Simulation summary

| crystal | space group | method | result |
|---|---|---|---|
| Mg3Pd4Cu | R-3m | r2SCAN meta-GGA | palladium 4d occupation number per atom 9.6; Pd 4d-band center vs. E_F (occupied states) -3.29 eV; copper 3d occupation number per atom 9.8; Cu 3d-band center vs. E_F (occupied states) -2.37 eV |
| HfNb | Imma | r2SCAN meta-GGA | shortest Nb–Nb bond length 2.62 angstrom; shortest Hf–Nb bond length 3.01 angstrom |
| Na3AmV2O8 | P21/c | r2SCAN meta-GGA | magnetic moment 0.00 μB/atom |
| PdSn4 | P4/nbm | r2SCAN meta-GGA | main component V_zz of the EFG tensor at Pd 0.40 ×10²¹ V/m²; η_Q(Pd) 0.00; modulus of the palladium nuclear quadrupole coupling e²Qq/h 6.31 MHz; highest Pd NQR frequency 1.89 MHz; main component V_zz of the EFG tensor at Sn 7.72 ×10²¹ V/m²; η_Q(Sn) 0.57 |
| Th5PSe4 | I4/mmm | r2SCAN+rVV10 | Se 4p-band center vs. E_F (occupied states) -5.12 eV |
| In4As3Te | I-42m | r2SCAN+rVV10 | bare conduction-electron plasma energy E_p 3.58 eV; lowest of the three principal unscreened plasma energies 3.36 eV; lowest plasmon energy 1.23 eV; width Δ(ħω) of the transparency band above the plasmon 0.87 eV; solar absorptivity of the opaque material 64 %; luminous transmittance of a 10 nm thick film 63 % |
| Lu2Mn12P7 | P-6 | r2SCAN meta-GGA | P 3p-band center vs. E_F (occupied states) -4.89 eV |
| RbTlGeSe2S | C2/m | r2SCAN+rVV10 | mean atomic volume 30.2 Å^3/atom |
| La4Ag | I4/mmm | r2SCAN meta-GGA | rigidity modulus 20.2 GPa; modulus of elasticity in tension 50.5 GPa; Poisson's ratio 0.25; density ρ 6.42 g/cm^3; incompressibility K 33.3 GPa; A_U 0.44 |
| Ca2AgAl3 | P63/mmc | r2SCAN meta-GGA | real part of the dielectric function at 633 nm -1.8; imaginary part of the dielectric constant at a wavelength of 633 nm 16 |
| YMn3B2 | P6/mmm | r2SCAN meta-GGA | reflectivity (450 nm) 48 %; reflectivity (550 nm) 48 %; reflectivity (633 nm) 51 %; reflectivity (650 nm) 52 % |
| Y2Se | P-3m1 | r2SCAN+rVV10 | bulk modulus K 62 GPa |